Computed values

1. monoclinic HfO2 (P21/c), La on Hf's site next to interstitial H, net spin 1 μB at charge -1 and 0 μB at charge -2, in a metastable form at charge -1: HISS (remark: one charge is never the lowest (negative U); this method missed its lab check) (−1/−2) defect level above the top of the valence band 3.12 eV, (−1/−2) defect level below the bottom of the conduction band 3.46 eV
2. 2H-MoS2 (P63/mmc), Pb on Mo's site: G₀W₀@r²SCAN + r²SCAN+rVV10 relaxation energies (remark: spin-orbit coupling matters here, and is left out; not converged with the cell's size; not checked against measurements) (−1/−2) defect level above the top of the valence band 0.97 eV